Calculated properties

When BiGaPt$_2$Zr$_2$ (#122) is calculated with PBEsol, the elastic Debye temperature θ$_D$ is 273.8 K.